Task: estimate the DFT-PBEsol result for Cu at the Rh(111)/TaN(0001) coincidence interface with Ta-terminated WC-type TaN (one solute atom per 1.00 nm², matched at 16:13 surface cells, rotated by 13.9°, TaN strained by 1.5% and 1.5%) (remark: not checked against measurements; an idealized interface, with no sites tried inside the TaN).
Answer: segregation energy at the most stable site, relative to a substitutional site in bulk Rh (negative = favorable segregation) -0.20 eV

Task: estimate the DFT (r2SCAN) result for interfacial P in the Rh(111)/SiO2(0001) coincidence interface (crystalline SiO2, α-quartz structure, O-terminated) (one solute atom per 0.81 nm², matched at 13:4 surface cells, rotated by 13.9°, SiO2 strained by -1.5% and -1.5%) (remark: not checked against measurements; an idealized interface, with no sites tried inside the SiO2; a lower, rearranged form isn't counted).
Answer: segregation energy at the most stable site, relative to a substitutional site in bulk Rh (negative = favorable segregation) -1.44 eV